DFT results

Si-terminated IrSi(011) slab with Sb substituted at one Si site 1.5 Å below the surface, crystal axes b, a, c in order of increasing length by RPBE on rescaled rev-vdW-DF2 geometries (remark: the same calculation in rev-vdW-DF2 missed its lab check on pure metals; metastable, as the impurity lies lower away from the site; reference state: a whole plane shifted sideways, so it may depend on the slab's size) → segregation energy (from the like site 4.5 Å deep, negative if this site is favored) 0.17 eV
IrAl (Pm-3m), substitutional V on the Al sublattice at an anti-phase boundary on (110), 1/2[1-11] translation, with the structure then moved off ideal parallel to the fault plane by r2SCAN (remark: not checked against measurements; the guest's magnetic state differs between sites) → segregation energy (on the site nearest the fault plane, negative if bound) -0.269 eV
GaP (F-43m), As on P's site at the intrinsic stacking fault on (111), charge 0 by r2SCAN (VASP) (remark: not checked against measurements) → segregation energy (on the site nearest the fault plane, negative if bound) -0.011 eV
Ru (P63/mmc), S on Ru's site at the I2 stacking fault on (0001) by PBEsol on r2SCAN geometries (remark: not checked against measurements; a lower structure may be missing) → segregation energy (on the site nearest the fault plane, negative if bound) -0.557 eV
ruthenium aluminide (Pm-3m), substitutional V on the Al sublattice at an anti-phase boundary on (110), 1/2[1-11] translation, with the structure then moved off ideal parallel to the fault plane by RPBE on r2SCAN geometries (remark: not checked against measurements) → segregation energy (on the site nearest the fault plane, negative if bound) 0.048 eV, segregation energy (on the lowest site near the fault, negative if bound) 0.016 eV
aluminum (Fm-3m), W_Al at the ISF on the (111) plane by r2SCAN (VASP) (remark: not checked against measurements; a relaxation didn't converge; the reference site may not be converged) → segregation energy (on the site nearest the fault plane, negative if bound) -0.029 eV, segregation energy (on the lowest site near the fault, negative if bound) -0.060 eV
iridium (Fm-3m), Ir-site P at the energy barrier top for 1/6[11-2] shear on (111) by RPBE on r2SCAN geometries (remark: not checked against measurements; a lower structure may be missing) → segregation energy (on the site nearest the fault plane, negative if bound) -0.438 eV
aluminum arsenide (F-43m), Si_As at the ISF on the (111) plane, net charge -1 e by HSE06 on r2SCAN geometries (remark: not checked against measurements) → segregation energy (on the site nearest the fault plane, negative if bound, from the side of the polar fault on which the guest's energy is lower) 0.022 eV, segregation energy (on the lowest site near the fault, negative if bound, from the side of the polar fault on which the guest's energy is lower) -0.004 eV